When a neutral vacancy on the indium sublattice in In1 Sb2 Zr5 [I4/mcm] is calculated with r2SCAN+rVV10, the change in net spin moment caused by a single vacancy is 1.3 μB.